DFT results

zinc blende SiGe (#216), substitutional Se impurity at the Si site, ordered compound, not a random alloy, M_tot(q = +2) = 0 μB, M_tot(q = +1) = 1 μB / HISS (remark: such values missed their lab check) / vertical emission energy for radiative capture of an electron by the defect in charge state +2 0.67 eV / vertical excitation energy from the defect level to the CBM, initial charge state +1 0.73 eV / Eem^vert (h⁺ capture, initial q = +1) 0.62 eV / vertical optical transition energy for hole ionization at q = +2 0.68 eV
HfCl4 on GaN(0001), top Ga atoms three-quarters NH2-terminated and one-quarter NH3-terminated, intact molecule, surface coverage 0.95 nm^-2 / RPBE-D3//r²SCAN+rVV10 (remark: not checked against measurements; the slab has an unscreened polarization field) / adsorption energy, negative when adsorption is favourable -1.31 eV